Calculated properties

1. Sr2MgMoO6 (I4/m): DFT (r2SCAN) optical dielectric constant calculated with r2SCAN 4.42
2. Ca₂La₂NiO₆(O₂) (P2₁/c): DFT (r2SCAN) optical dielectric constant calculated with r2SCAN 5.02
3. Ca₂MgMoO₆ (P2₁/c): DFT (r2SCAN) optical dielectric constant calculated with r2SCAN 4.50
4. Sc₂Al₂Si₁₁C₁₁O₆ (P3m1): DFT (r2SCAN) optical dielectric constant calculated with r2SCAN 5.53
5. Rb₄Sr₂ZrNbO₇N (Pc): DFT (r2SCAN) optical dielectric constant calculated with r2SCAN 3.69
6. K₂ZnZrSeS₃ (Cm): DFT (r2SCAN) optical dielectric constant calculated with r2SCAN 5.44
7. ScInAl₂O₆ (P2₁/m): DFT (r2SCAN) optical dielectric constant calculated with r2SCAN 4.04
8. YCuI₄ (C2/m): DFT (r2SCAN) optical dielectric constant calculated with r2SCAN 4.57
9. La₃Bi₅O₈I₄Cl₄ (P4mm): DFT (r2SCAN) optical dielectric constant calculated with r2SCAN 5.86
10. alpha-MgSO₄: DFT (r2SCAN) optical dielectric constant calculated with r2SCAN 2.51
11. Be₂AsN₃ (Cmc2₁): DFT (r2SCAN) optical dielectric constant calculated with r2SCAN 4.90
12. Sr₃MoO₆ (R-3): DFT (r2SCAN) optical dielectric constant calculated with r2SCAN 3.85
13. BiAl₅Si₂Te₄ (C2/m): DFT (r2SCAN) optical dielectric constant calculated with r2SCAN 8.77
14. HgPdO₂ (C2/m): DFT (r2SCAN) optical dielectric constant calculated with r2SCAN 8.21
15. Rb₂SrTaO₃F₃ (R3m): DFT (r2SCAN) optical dielectric constant calculated with r2SCAN 2.66
16. RaAg2GeS4 (I222): DFT (r2SCAN) optical dielectric constant calculated with r2SCAN 5.66
17. Ag₄HgCdGe₂S₈ (P-4): DFT (r2SCAN) optical dielectric constant calculated with r2SCAN 7.00
18. Zn2Sn3Ta2O13 (P21/c): DFT (r2SCAN) optical dielectric constant calculated with r2SCAN 4.36
19. 3R-AgScO₂: DFT (r2SCAN) optical dielectric constant calculated with r2SCAN 5.38
20. Ba13Hg2Te13 (I4/mmm): DFT (r2SCAN) optical dielectric constant calculated with r2SCAN 5.84
21. Be₂CO₄ (R-3): DFT (r2SCAN) optical dielectric constant calculated with r2SCAN 2.86
22. Li4Sr4Ga3AlN8 (P-1): DFT (r2SCAN) optical dielectric constant calculated with r2SCAN 5.48
23. Hf4Zr16O37S (P1): DFT (r2SCAN) optical dielectric constant calculated with r2SCAN 5.62
24. SiTe2 (I-42d): DFT (r2SCAN) optical dielectric constant calculated with r2SCAN 8.13
25. CsCuWTe4 (I-4): DFT (r2SCAN) optical dielectric constant calculated with r2SCAN 8.66
26. CaB4O7 (Pnma): DFT (r2SCAN) optical dielectric constant calculated with r2SCAN 3.03
27. Sr2AlNbO6 (Fm-3m): DFT (r2SCAN) optical dielectric constant calculated with r2SCAN 4.21
28. GeSiSe₄ (P2₁): DFT (r2SCAN) optical dielectric constant calculated with r2SCAN 5.68
29. SrLuCuS₃ (Cmcm): DFT (r2SCAN) optical dielectric constant calculated with r2SCAN 6.05
30. pre-perovskite PbTiO₃: DFT (r2SCAN) optical dielectric constant calculated with r2SCAN 5.31; vs measured: PbTiO3 (P4mm): electronic permittivity = 6.25
31. BiTeO₄ (Cc): DFT (r2SCAN) optical dielectric constant calculated with r2SCAN 5.27
32. Mg₂₁Ti₆O₂₆ (Fm-3m): DFT (r2SCAN) optical dielectric constant calculated with r2SCAN 4.01